Simulation summary

perovskite CsCaH3 (space group Pm-3m) was studied in vdW-DF, where its average volume per atom equals 21 A^3/atom.

The (11-20) surface of SrGaSi (space group P-6m2) (22.9 Å film) was studied in r2SCAN, where its surface energy σ equals 0.8 J m⁻².

A (100) slab of monoclinic Y₂Mo₂Ge₂C (space group C2/m, No. 12) (9.2 Å slab) was studied in LDA (remark: doubtful: it includes the strain energy of another functional's geometry), where its surface energy σ equals 2.6 J m⁻².

Within HSE06+D3(BJ), B substituting for Se (site 3 of 3) in ZrSe3 (space group P21/m) (1 in 24) is found to have a mean density of states in a window of roughly ±0.4 eV centred on EF of 0.083 states/eV per atom.

orthorhombic MoW₂O₈ (space group Amm2, No. 38) was studied in r2SCAN+D3(BJ), where its mean density of states in a window of roughly ±0.4 eV centred on EF equals 0.275 states/eV per atom.

A (112̄0) slab of hexagonal CoPdNi₂ (space group P6̄m2, No. 187) (5.1 Å slab) was studied in HSE06 (remark: doubtful: the run may have ended in a false, metastable or unconverged electronic or spin state), where its net magnetization equals 1.0 μB/atom.

Within r2SCAN, monoclinic Pd₇Cu₂ (space group C2/m, No. 12) is found to have a calculated Eg of 0.0 eV.

A (110) slab of tetragonal TaPt₂ (space group I4/mmm, No. 139) (7.2 Å slab) was studied in r2SCAN+SOC, where its mean density of states in a window of roughly ±0.2 eV centred on EF equals 0.557 states/eV per atom.

A (010) slab of orthorhombic Ti₅NbIr₆ (space group Immm, No. 71) (10.5 Å slab) was studied in PBEsol, where its surface energy σ equals 3.2 J m⁻².

Neutral oxygen in an interstitial position in triclinic Ca₃Ag₄Al₇ (space group P1̄, No. 2) (simulation box of 28 atoms) was studied in PBEsol, where its mean density of states in a window of roughly ±0.4 eV centred on EF equals 0.380 states/eV per atom.

Within HLE17, a (112̄0) slab of rhombohedral CsBiSTe (space group R3m, No. 160) (6.5 Å slab) is found to have a VBM depth below vacuum of 5.7 eV.

Within HSE06, a (101) slab of tetragonal Zr₄Mn (space group I4/m, No. 87) (8.9 Å slab) is found to have a workfunction of 3.0 eV.